When the reaction HBr(g) → Br(surface) + 1/2 H2(g) on Si(111)(2×2) + 5.2 Br/nm², adsorbed on the bare adatom–rest-atom surface (1.53 nm² cell) is calculated with r2SCAN+rVV10 (remark: this method missed its lab check on metals; a rebuilt layer, which a real surface needn't reach), the cumulative average reaction energy up to this coverage, starting from zero is -1.85 eV.

When an In atom (neighbours O at 2.13, 2.13, 2.14, 2.20, 2.21 and 2.31 Å; nearest metal Ga at 3.00 Å; 5.85 Å from the defect) at an O vacancy holding one H (charge 0; as H on metal; the missing O was bonded to 1 In and 2 Ga; nearest metals Ga at 1.8 Å, Ga at 1.9 Å, In at 2.5 Å, In at 3.3 Å and Ga at 3.4 Å) in amorphous In-Ga-O with In:Ga = 1:2 is calculated with DFT (r2SCAN) (remark: a learned potential made the glass; this form is never the stable one in HSE06), the spin-up minus spin-down s-electron count in the atomic PAW sphere is 0.002 electrons, the p-projected spin density integrated over the atomic PAW sphere is 0.002 electrons and the spin-up minus spin-down d occupation in the atom's PAW sphere is 0.001 electrons.

When an O atom (neighbours Ga at 2.04 Å (which has 5 O), In at 2.13 Å (5 O), Ga at 2.17 Å (5 O), In at 2.18 Å (5 O)) in a-InGaZnO (In:Ga:Zn = 2:3:1) (defect-free, quenched sample 6, rearranged to a lower form, 1 eV broadening, energy scale calibrated to ZnO's measured peak) is calculated with LAK with a full core hole on r2SCAN geometries (remark: not checked against measurements; a learned potential made the glass), the O K-edge absorption cross section at the 1st of 2 peaks is 1.12 Mb and the σ_abs at O K-edge peak 2 of 2 is 0.67 Mb.

We ran TASK on r2SCAN geometries on Zn2SnO4 (P4122) with 3.12% of the Zn atoms replaced by Al (7.7×10²⁰ cm⁻³) (periodic array of neutral dopants, site beside 6 O, at the undoped r2SCAN lattice, no spin-orbit coupling) (remark: not checked against measurements) and found that its Fermi energy above the conduction band edge for jellium doping of the pure host to the same electron density is 0.893 eV.

When Ga-site Ag (Ag_{Ga}) in beta-Ga2O3 (C2/m) (charge 0, spin 1, on the Ga site with 6 O at a mean 2.00 Å, about Cs symmetry, nucleus: O with 3 Ga at 1.86 to 2.05 Å and 1 Ag at 2.18 Å, 2.18 Å from the atom with the most spin, mean of 2 alike) is calculated with hybrid DFT (HSE06), the p-projected spin magnetization within the atom's PAW sphere is 0.131 electrons.

When O-site Br (Br_{O}) in YAG (Y3Al5O12) (Ia-3d) is calculated with hybrid DFT (HSE06) (remark: a lower state may be missing; the host's gap may be too narrow; this method missed its lab check), the (2+/+) defect level above the top of the valence band is 1.03 eV and the (2+/+) defect level below the bottom of the conduction band is 5.26 eV.

When the reaction NiH2* → Ni vacancy + NiH2(g) at a top Ni atom (originally bonded to 5 F) on NiF2 surface with (110) orientation (1.20 nm² cell) is calculated with HSE06-D3(BJ)//r2SCAN+rVV10 (remark: not checked against measurements; another spin state is close in energy), the E_des of the etch product is 4.71 eV.

We ran rev-vdW-DF2 on Al(CH3)2Cl adsorbed on Al/Cu-terminated θ-CuAl2(101) (remark: this method missed its lab check on binding energies) and found that its harmonic Gibbs free energy of adsorption at 10 Pa and 200 °C is 0.04 eV, its harmonic Gibbs free energy of adsorption at 10 Pa and 300 °C is 0.29 eV and its harmonic Gibbs free energy of adsorption at 10 Pa and 400 °C is 0.55 eV.

We ran HISS on a complex of an O-site vacancy and H in an interstitial position (V_{O}–H_{i}) in ordered Hf0.5Zr0.5O2 (Pc) (on the O site with 1 Hf + 2 Zr neighbours at a mean 2.11 Å, net spin 0 μB at charge -1 and 1 μB at charge -2, in a metastable form at charge -1) (remark: such barriers missed their lab check, and real ones can be far lower) and found that its classical barrier for electron capture at charge state -1 (configuration-coordinate diagram) is 0.01 eV and its Marcus barrier height for electron trapping at the defect with charge -1 is 0.02 eV.

We ran DFT (PBEsol) on Ca-doped Sr4Ti3O10 (Ruddlesden-Popper phase, 1 Sr replaced per 2 formula units) (stress-free, space group P1, the ideal Ruddlesden-Popper cell's axes a ≤ b) (remark: the same calculation in r2SCAN+rVV10 missed its lab check; the cell is polar, so this may be a frozen ferroelectric's response) and found that its soft-mode frequency ω_s in the a direction is 59 1/cm, its soft-mode wavenumber along b is 59 1/cm, its polar soft-mode frequency ω_SM along c is 181 1/cm, its fraction of the a-axis ionic permittivity due to the soft mode is 0.52, its soft-mode fraction of the ionic dielectric constant along b is 0.11 and its soft-mode share of the c-axis lattice permittivity is 0.18.

We ran optB88-vdW//rev-vdW-DF2 on the elementary step CH3CH(CH3)OH* → CH3C(CH3)OH* + H* on EtCp-covered Rh(111) (1.9 EtCp nm⁻²) (1.57 nm² cell) (remark: the same calculation in rev-vdW-DF2 missed its lab check on clean surfaces' barriers; it binds differently on the clean surface; the clean surface's cell may differ in width) and found that its ΔE_TS relative to the clean surface (gas-phase reference for both) is 0.08 eV.

When Ga-site Os (Os_{Ga}) in GaAs (net spin 0 μB at charge +1 and 1 μB at charge 0) is calculated with DD-r2SCAN, the (+/0) defect level above the top of the valence band is 0.76 eV and the (+/0) defect level below the bottom of the conduction band is 0.59 eV.

When the reaction WF6 → WF5* + F* (dissociative adsorption) on uncovered TiN(100) surface (1.16 nm² cell) is calculated with r2SCAN+rVV10 (remark: its electronic state is in doubt), the TS bond length of the W–F bond that is cleaved is 2.82 Å and the lower limit of the transition-state imaginary frequency is 134 1/cm.

We ran r2SCAN+rVV10 on the band of the symmetric N-C stretch of CH3 bonded to N (mixed with the bend of OH bonded to two Al; rock of CH3 bonded to N; one mode per cell) at the reacting site before the step O-H* + O-SiMe2(NMe2)* → (O)2SiMe2* + HNMe2 (earlier: SiMe2(NMe2)2 binds at O-H and loses NMe2 as HNMe2) on hydroxylated α-Al2O3(0001), with 15.3 bridging OH per nm² (1.4 nm² cell) (remark: not checked against measurements) and found that its infrared intensity per cell for polarization perpendicular to the surface is 16 km/mol.

We ran ωB97X-D3(BJ) on gaseous quintet RuH3(CH3O)(PF3)3 (remark: a species has a lower, rearranged form; a species is a high-lying quintet, not what would really form) and found that its μ_tot is 1.82 D.

We ran hybrid DFT (HSE06) on Mn on B's site in BN (F-43m) (charge +2, spin 1, about Td symmetry, nucleus: B with 4 N at 1.55 to 1.56 Å, 5.13 Å from the atom with the most spin, mean of 12 alike) (remark: in a test radical the isotropic part was over 25% off the all-electron value) and found that its isotropic hyperfine parameter a for ¹¹B is 0.27 MHz and its axial part b of the boron-11 hyperfine tensor (where A∥ = a + 2b) is 0.14 MHz.